originally adsorbate-free diamond(100) with rows of non-buckled dimers in 2×1 order, with 2.0 H nm⁻² added by adsorption, 1.01 nm² supercell / r²SCAN+rVV10 (remark: from a provisional projection; r2SCAN+rVV10's magnetism here may be an artefact) / mean H-C ICOHP (added H bonded to 1 C) -8.34 eV / mean H-C bond order ICOBI (added H bonded to 1 C) 0.91
4H-SiC(0001), with one H on each top Si atom, after adsorbing 2.0 HCl per nm², 0.98 nm² supercell / r²SCAN+rVV10 (remark: a rebuilt layer, which a real surface needn't reach; from a provisional projection; on the hexagonally stacked one of this polytype's two terraces) / mean H-C ICOHP (added H bonded to 1 C) -9.16 eV / mean H-C bond order ICOBI (added H bonded to 1 C) 0.89